| Crystal | Space group | Theory | Result | lab value |
|---|---|---|---|---|
| ordered CdTe0.5Se0.5 | #115 | an optimally tuned hybrid with spin-orbit coupling | calculated band gap 1.61 eV | - |
| NaCl-type SrO | - | AFQMC on cohesion (with the RPA's size correction) | cohesive energy by AFQMC 5.21 eV per atom; share of the cohesive energy that comes from correlation 36 % | cohesive energy 1002 kJ/mol (heats of formation) |